Calculated properties

Q: What does HSE06 give for a (110)-cut slab of GaAlN2 (t_film ≈ 8 Å, surface ∥ parent {100}_cubic)?
A: The EA is 2.67 eV.

Q: What does PBE+D3(BJ) give for the (10-10) face of wurtzite GaAs [P63mc, #186] (13.8 Å slab)?
A: The EA is 4.04 eV.
Experiment gives GaAs (cubic, F-43m) an electron affinity of 4.07 eV.